First-principles data

compound & space group & functional & remark & magnetic moment [μB/atom] \\
\hline
Co2Pd5TlAs2 & I4/mmm & r2SCAN meta-GGA & - & 0.00 \\
Hf2Ti3N4 & P-3m1 & r2SCAN meta-GGA & - & 0.00 \\
AgZn3ScSe5 & Pm & r²SCAN+rVV10 & the magnetic order is undecided & 0.01 \\
Cr5B4 & P-4m2 & r2SCAN meta-GGA & the magnetic order is undecided & 0.08 \\
Ta2CN & I4_1/amd & r2SCAN meta-GGA & - & 0.00 \\
Mn2HSBr & I4mm & r²SCAN+rVV10 & - & 0.00 \\
CaCu3O4 & Pm-3n & r²SCAN+U & - & 0.00 \\
WFeSi & Cmcm & r2SCAN meta-GGA & - & 0.00 \\
Fe3Sn6Sb & C2/m & r2SCAN meta-GGA & the magnetic order is undecided & 0.00 \\
Ga2IrO5 & P2/m & r2SCAN meta-GGA & the magnetic order is undecided & 0.03 \\
PdSc2O4 & P-1 & r2SCAN meta-GGA & - & 0.00 \\
TlFeCO4 & P4/nmm & r²SCAN+U & - & 0.00 \\
ThCo2Si2 & I4/mmm & r2SCAN meta-GGA & - & 0.29 \\
Ba3Sn2 & P4_32_12 & r2SCAN meta-GGA & - & 0.00 \\
MgSiO3 & Fddd & SCAN & - & 0.00 \\
NiAuB & P4/nmm & r2SCAN meta-GGA & - & 0.00 \\